Computed values

## tetragonal Zr₃Au₅ in P4/mmm, No. 123
r²SCAN results
absorption of a small sphere in water (400 to 700 nm): 14 μm²/μm³
absorption of a small sphere in water (700 to 1350 nm): 5.2 μm²/μm³

## monoclinic V₃Rh₇ in C2/m, No. 12
r²SCAN results
absorption of a small sphere in water (400 to 700 nm): 6.0 μm²/μm³
absorption of a small sphere in water (700 to 1350 nm): 2.1 μm²/μm³

## monoclinic Sr₃Mg₄In₂ in C2/m, No. 12
r²SCAN results
absorption of a small sphere in water (400 to 700 nm): 27 μm²/μm³
absorption of a small sphere in water (700 to 1350 nm): 5.2 μm²/μm³

## monoclinic La₂Ag₂In₃ in C2/m, No. 12
r²SCAN results
absorption of a small sphere in water (400 to 700 nm): 19 μm²/μm³
absorption of a small sphere in water (700 to 1350 nm): 5.3 μm²/μm³

## hexagonal Hf₄C₂SeS in P-6m2, No. 187
r²SCAN results
absorption of a small sphere in water (400 to 700 nm): 21 μm²/μm³
absorption of a small sphere in water (700 to 1350 nm): 5.3 μm²/μm³

## tetragonal TiMnRh₂ in P4/mmm, No. 123
r²SCAN results
absorption of a small sphere in water (400 to 700 nm): 9.1 μm²/μm³
absorption of a small sphere in water (700 to 1350 nm): 3.8 μm²/μm³

## ScPt9In2 in P4/mmm
r²SCAN results
absorption of a small sphere in water (400 to 700 nm): 11 μm²/μm³
absorption of a small sphere in water (700 to 1350 nm): 4.1 μm²/μm³

## hexagonal V₃GaC₂ in P6₃/mmc, No. 194
r²SCAN results
absorption of a small sphere in water (400 to 700 nm): 11 μm²/μm³
absorption of a small sphere in water (700 to 1350 nm): 4.6 μm²/μm³

## LaNiCuGa2 in P4/nmm
r²SCAN results
absorption of a small sphere in water (400 to 700 nm): 22 μm²/μm³
absorption of a small sphere in water (700 to 1350 nm): 5.3 μm²/μm³

## tetragonal Mg₄Ag in I4/m, No. 87
r²SCAN results
absorption of a small sphere in water (400 to 700 nm): 5.5 μm²/μm³
absorption of a small sphere in water (700 to 1350 nm): 1.9 μm²/μm³

## orthorhombic Sr₆In₅Ga in Cmmm, No. 65
r²SCAN results
absorption of a small sphere in water (400 to 700 nm): 29 μm²/μm³
absorption of a small sphere in water (700 to 1350 nm): 6.5 μm²/μm³

## tetragonal Y₅IrSe₄ in I4/mmm, No. 139
r²SCAN results
absorption of a small sphere in water (400 to 700 nm): 19 μm²/μm³
absorption of a small sphere in water (700 to 1350 nm): 16 μm²/μm³

## Y3Mg3PdAg2 in P-62m
r²SCAN results
absorption of a small sphere in water (400 to 700 nm): 29 μm²/μm³
absorption of a small sphere in water (700 to 1350 nm): 5.9 μm²/μm³

## orthorhombic NbSe₅ in Cmcm, No. 63
r2SCAN+rVV10 results
absorption of a small sphere in water (400 to 700 nm): 17 μm²/μm³
absorption of a small sphere in water (700 to 1350 nm): 5.5 μm²/μm³

## orthorhombic Ca₄Ga₃Si in Pmm2, No. 25
r²SCAN results
absorption of a small sphere in water (400 to 700 nm): 19 μm²/μm³
absorption of a small sphere in water (700 to 1350 nm): 8.1 μm²/μm³

## monoclinic MgTi₆S₁₂ in C2/m, No. 12
r²SCAN results
absorption of a small sphere in water (400 to 700 nm): 15 μm²/μm³
absorption of a small sphere in water (700 to 1350 nm): 4.2 μm²/μm³